Calculated properties

Within HSE06-D3(BJ) on r2SCAN+rVV10 geometries, a parallel bilayer of SnSe2 on ZrSe2 in AbC CaB stacking (registry given bottom first, anions in caps, strained to a shared lattice constant a) (remark: not checked against measurements) is found to have an electrostatic potential step (vacuum above minus below) of 84.0 mV. Within transition-state theory on r2SCAN+rVV10, the reaction MoO2Br2 → MoO2Br2* (in which the surface's Si-N bond parts) on amorphous Si3N4 with 4.3 NH2 and 4.3 NH per nm² (1.16 nm² cell, gas at 10 Pa) (remark: this method missed its lab check on sticking probabilities; its edge-sharing tetrahedra may be unusually reactive; one patch of a glass that a learned potential made; the slab has a lower form; with estimated vibrations) is found to have a log10 of the prefactor of the reaction from the adsorbed state in s⁻¹ (250 °C) of 13.7 and a log10 of the rate constant of the reaction from the adsorbed state in s⁻¹ (250 °C) of 2.4. Within r2SCAN+rVV10//rev-vdW-DF2, the surface dissociation step CH3C(CH)CH2* + * → CH2C(CH)CH2* + H* on Al/Rh-terminated RhAl(110) (remark: not checked against measurements) is found to have a reaction energy (each species adsorbed separately) of 0.34 eV. substitutional Sn at a site 2.2 Å below the Rh(111) surface was studied in rev-vdW-DF2 (remark: this method missed its lab check on pure metals), where its substitution energy (Sn taken from solid α-Sn, Rh returned to solid Rh) equals -0.65 eV and its segregation energy (from the like site 4.3 Å deep, negative if this site is favored) equals -0.24 eV. Cr on a lattice site (CrMo) in Mo (Im-3m) was studied in r2SCAN, where its relaxation volume (216-site supercell) equals -3.9 Å³, its distance from the defect atom to the nearest Mo atom equals 2.70 Å and its Bader charge of the Cr defect atom equals 0.25 e. SiH(NMe2)3 adsorbed on fluorinated monoclinic HfO2(001), with 7.6 bridging F per nm² (coverage 0.95 per nm², intact) was studied in ωB97M-V//r2SCAN+rVV10 (remark: not checked against measurements; partly dissociated, with a bond stretched by over 18%; one of several forms of this termination; the surface is metastable, as it has a lower form), where its adsorption energy (negative if bound) equals -1.98 eV. Within r2SCAN ΔSCF on r2SCAN+rVV10 geometries, an F atom (in F4P; bonded to P; F-P 1.59 Å; one of 2 alike) of reacted PF5 (split into F4HOP (with OH from the slab, with no bond to the surface) and F (on Al)) on hydroxyl-covered (0001) face of alpha-Al2O3 bearing 15.3 bridged OH groups per square nanometre (coverage = 0.73/nm2) (remark: its lab check passed, but had no case like this; other products may be lower) is found to have a core-level F 1s binding energy (from the vacuum level of the adsorbate-free surface, calibrated to one measured line) of 691.50 eV. A Si atom (in ClH2Si; bonded to 2 H and Cl, and to 3 Cu of the surface) of reacted SiH3Cl (split into ClH2Si (on Cu) and H (on Cu)) on bare Cu(111) (coverage 1.14 per nm²) was studied in RPBE ΔSCF on r2SCAN+rVV10 geometries (remark: not checked against measurements; other products may be lower), where its core-level Si 2p3/2 binding-energy shift (relative to Si bonded to 3 H and Cl in gaseous SiH3Cl, after adding the adsorbate-free surface's work function) equals -3.08 eV. Ga-doped 3C-SiC (F-43m) with 3.7% of the Si sites substituted (1.8×10²¹ cm⁻³) (periodic dopants in the neutral charge state, lattice vectors of the r2SCAN-relaxed undoped host, spin-orbit effects omitted) was studied in LAK on r2SCAN geometries (remark: not checked against measurements), where its shift on doping of the lowest level into which the valence band edge splits equals -0.395 eV, its spectral weight of the lowest level into which the valence band edge splits equals 23 %, its shift on doping of the second-lowest level into which the valence band edge splits equals 0.219 eV and its spectral weight of the second-lowest level into which the valence band edge splits equals 75 %. HCl on Si(111) whose top Si atoms each carry one CH3 (0.87 intact molecules per nm²) was studied in RPBE-D3//r2SCAN+rVV10 (remark: not checked against measurements), where its adsorption energy (negative if bound) equals -0.15 eV. NiAs-type PtPb (monocrystalline with (10-10) top facet, current flow along [-12-10], zero surface specularity) was studied in r2SCAN + a Boltzmann size-effect model (remark: not checked against measurements; its bulk resistivity comes from a calculation that missed its lab check), where its thin-film resistivity at 295 K (5 nm thick) equals 22.8 μΩ cm, its thin-film resistivity at 295 K (10 nm thick) equals 18.3 μΩ cm and its thin-film resistivity at 295 K (20 nm thick) equals 15.9 μΩ cm. Within HISS + transition-state theory with r2SCAN prefactors, interstitial H in a non-crystalline In-Ga-Zn mixed oxide (In:Ga:Zn = 2:3:1 by moles of metal) (174-atom cell, configuration 8) (remark: a learned potential made the glass; the activation energy is too high, to judge by measurements) is found to have a log10 of the defect's diffusivity in cm²/s (at 300 °C, Fermi level at the conduction band minimum, with trapping at charge -1) of -14.0 and a log10 of the defect's diffusivity in cm²/s (at 400 °C, Fermi level at the conduction band minimum, with trapping at charge -1) of -12.1. Within ωB97X-D3(BJ), gaseous NEt2 (name: diethylaminyl radical) is found to have a zero-point energy of 3.682 eV. Within r2SCAN+rVV10, a surface Ta atom (bonded to 5 N, and to F of the adsorbate; 0.5 Å below the adsorbate-free surface's top heavy atom; one of 2 alike) beside reacted XeF2 (split into Xe (on Ta) and 2 × F (on Ta)) on structurally distorted (100)-oriented cubic TaN with a bare surface (coverage = 0.65/nm2) (remark: the thin slab distorts; the surface is metastable, as it has a lower form; other products may be lower) is found to have a shortest bond length Ta-N of 2.19 Å, a longest bond length Ta-N of 2.33 Å and a bond length Ta-F (to the adsorbate) of 1.92 Å. An ordered monolayer of the thiol C12H26S (R-SH → RS* + H*, R = dodecyl, H* on a surface anion) on clean (101) facet of anatase-phase TiO2 (2.58 molecules/nm², 1 per cell) was studied in optB88-vdW on rev-vdW-DF2 geometries (remark: not checked against measurements; protons moved, so the layer isn't quite the equation's product), where its reaction energy per molecule (from the uncoated surface and the gas, negative if favourable) equals -2.22 eV. Ge (Fd-3m) with C on 1.56% of the Ge sites (6.8×10²⁰ cm⁻³) (periodic array of neutral dopants, at the undoped r2SCAN lattice, no spin-orbit coupling, conduction band edge taken at L) was studied in HSE06 on r2SCAN geometries (remark: not checked against measurements; other states lie between the host-like edges), where its theoretical gap between the doped cell's filled and empty bands (at the sampled k-points) equals 0.194 eV. YCu4Al8 (I4/mmm) (at the r2SCAN equilibrium geometry) was studied in HSE06 + Boltzmann transport with a constant mean free path (remark: the same calculation in r2SCAN missed its lab check; a component's sign depends on the scattering that is assumed), where its ordinary weak-field Hall coefficient at 295 K (negative if electron-like) (field along a) equals 2.48 ×10⁻¹⁰ m³/C, its ordinary weak-field Hall coefficient at 295 K (negative if electron-like) (field along c) equals -2.14 ×10⁻¹⁰ m³/C and its ordinary weak-field Hall coefficient at 295 K (negative if electron-like) (averaged over directions) equals 0.938 ×10⁻¹⁰ m³/C. Within RPBE on rescaled r2SCAN geometries, a free-standing wire, 0.86 nm across and running along [010], of PtSi (Pnma) (14 atoms per unit cell, composition Pt7Si7) (remark: not checked against measurements; partly reconstructed from the ideal cut) is found to have an excess energy over the bulk crystal (0 K) of 0.579 eV/atom and an excess energy per nominal surface area (0 K) of 1.30 J/m². the gas-phase ion-pair formation e⁻ + AlCl(NEt2) → Al(NEt2)⁺ + Cl⁻ + e⁻ was studied in ωB97M-V//ωB97X-D3(BJ) (remark: not checked against measurements), where its thermochemical threshold energy at 0 K equals 7.29 eV. Within r2SCAN+rVV10, wurtzite GaN alloyed with Gd at 33.3% of the cation sites ((0001)-oriented film at -2% biaxial strain, single Ga32Gd16N48 special quasirandom structure) (remark: not checked against measurements) is found to have an electromechanical coupling kt² of 3.1 %. Within r2SCAN+rVV10 on rescaled rev-vdW-DF2 geometries, zirconium incorporated at one Al lattice site 4.7 Å beneath the Al-terminated (001) surface of CuAl2 (θ) (remark: the same calculation in rev-vdW-DF2 missed its lab check on pure metals) is found to have a substitution energy (Zr taken from solid Zr, Al returned to solid Al) of -0.63 eV. Within HSE06, L12 PdCu3 (Pm-3m) (at the r2SCAN equilibrium geometry) is found to have a ballistic conductance per area (across the (001) plane) of 0.822 ×10¹⁵ S/m², a ballistic conductance per area (across the (110) plane) of 0.885 ×10¹⁵ S/m² and a ballistic conductance per area (across the (111) plane) of 0.884 ×10¹⁵ S/m². An O atom (bonded to 1 In, 1 Ga and 2 Zn; 2.49 Å from the defect) at an O vacancy holding one H (charge -1; as H on metal; the missing O was bonded to 2 In and 2 Zn; nearest metals Zn at 1.6 Å, Zn at 2.2 Å, In at 2.3 Å, In at 2.6 Å and Zn at 3.1 Å) in InGaZnO4 (amorphous) was studied in LAK on r2SCAN geometries (remark: such values missed their lab check; a learned potential made the glass; it may ionize in a larger cell; metals trap two of the electrons, and in HSE06 such forms are almost never as stable as charge +1; includes a lasting rearrangement of the glass), where its quadrupole coupling C_Q of ¹⁷O equals 1.35 MHz. Within rev-vdW-DF2, Si-terminated hexagonal MoSi2(10-11) with adsorbed PF is found to have a shortest bond from adsorbate P to surface Si of 2.31 Å, a shortest bond from adsorbate P to surface Mo of 2.44 Å and a F-P bond length within the adsorbate of 1.62 Å.